- amorphous In-Ga-Zn oxide (In:Ga:Zn = 2:1:2), O atom (bonded to 3 In and 1 Zn at 1.99 to 2.26 Å), defect-free, quenched sample 6: HSE06 on r2SCAN geometries (remark: such values missed their lab check; a learned potential made the glass) ¹⁷O C_Q -2.62 MHz
- gaseous Nb(NtBu)Cl, name: (tert-butylimido)chloroniobium: G0W0@ωB97X-D3(BJ)//ωB97X-D3(BJ) (remark: not checked against measurements) negative of the energy of occupied level 1 relative to vacuum, counted from the highest, degenerate levels grouped 7.2 eV, negative of the energy of occupied level 2 relative to vacuum, counted from the highest, degenerate levels grouped 7.4 eV, negative of the energy of occupied level 3 relative to vacuum, counted from the highest, degenerate levels grouped 9.6 eV, negative of the energy of occupied level 4 relative to vacuum, counted from the highest, degenerate levels grouped 11.3 eV, negative of the energy of occupied level 5 relative to vacuum, counted from the highest, degenerate levels grouped 12.2 eV, negative of the energy of occupied level 6 relative to vacuum, counted from the highest, degenerate levels grouped 12.3 eV
- a-Ga-Zn-O (cation ratio Ga:Zn = 1:1), O atom (bonded to 1 Ga and 3 Zn; 3.70 Å from the defect) at interstitial H (charge +1; as a hydroxyl; nearest metals Ga at 2.3 Å, Zn at 2.4 Å, Zn at 2.5 Å, Ga at 2.7 Å and Ga at 2.8 Å): HSE06 on r2SCAN geometries (remark: such values missed their lab check; a learned potential made the glass) ¹⁷O C_Q 1.18 MHz
- rhombohedral perovskite LaAlO₃, Taᵢ defect: HSE06 hybrid DFT (remark: a lower state may be missing; the guest may have taken a host atom's site; spin-orbit coupling matters here, and is left out; less sure for a partly filled d or f shell; r2SCAN misplaces the host's 4f levels; an unsure finite-size correction; the host's gap may be too narrow; this method missed its lab check) (5+/4+) transition level above the valence band 3.26 eV, (5+/4+) transition level below the conduction band 2.22 eV
- bare (11̄02)-oriented α-Al₂O₃ substrate, ordered monolayer of the alcohol C12H26O (R-OH → RO* + H*, R = dodecyl, H* on a surface anion): BEEF-vdW on rev-vdW-DF2 geometries (remark: not checked against measurements; a small difference, which magnifies errors) differential reaction energy per molecule from 2.74 to 4.11 molecules/nm² (negative = favorable) -2.4 eV
- interstitial-type Na defect near the boundary of a SiO₂ layer on Si₃N₄, 1.6 Å into the amorphous SiO2 from interface 2, bonded to 3 O at charge +1: HSE06 hybrid DFT (remark: one site in one model) M_tot (spin) for charge state +1 0.00 Bohr magnetons, shortest bond distance from the Na atom, to a neighbouring O, charge state +1 2.384 Å, partial charge of the sodium atom from intrinsic atomic orbitals, charge state +1 0.87 e
- 4H-SiC (P6₃mc), As_Si-Mg_Si associate, 4H polytype, charge 0, spin 1/2, on the quasi-cubic site of Si and the quasi-cubic site of Si, about C1 symmetry, nucleus: C with 4 Si at 1.88 to 1.90 Å, 2.87 Å from the atom with the most spin, the lower in isotropic coupling's size of 2 such: r2SCAN on HSE06 geometries ∫(ρ↑ − ρ↓) dV over the atom's Voronoi cell 0.062 electrons
- Zn+Sn co-substituted GaN in the zinc blende structure (cation site fractions: Zn 16.7%, Sn 16.7%), 0 GPa, Ga₃₂Zn₈Sn₈N₄₈ quasirandom supercell, single configuration: r2SCAN meta-GGA (remark: the same calculation in HSE06 missed its lab check) calculated band-gap energy (counting any defect levels) 0.95 eV